When N diffusion along the Σ9 (221)[1-10] symmetric tilt grain boundary in fcc Ir is calculated with RPBE (remark: the same calculation in r2SCAN missed its lab check), the Q = E_f + E_m along [1-10] (E_f = 0 if no defect must form) is 0.61 eV, the Q = E_f + E_m along [11-4] (E_f = 0 if no defect must form) is 1.68 eV, the change in diffusion activation energy from bulk to boundary (direction of lowest activation energy) is -1.40 eV and the segregation-corrected activation energy difference, Q_gb + E_seg − Q_bulk (easiest direction) is -2.47 eV.
When Br trapped at a vacancy of Al in Ru2Al3 in I4/mmm (the lowest of the inequivalent Al sites, Br next to 5 Ru and 5 Al, including the vacancy's formation, Br taken from HBr with release of H2, removed Al referred to the pure element) is calculated with PBEsol on rescaled r²SCAN geometries (remark: not checked against measurements), the energy of solution ΔE_sol (ZPE not included) is 3.25 eV and the energy of solution corrected for zero-point vibrations using r2SCAN frequencies is 3.26 eV.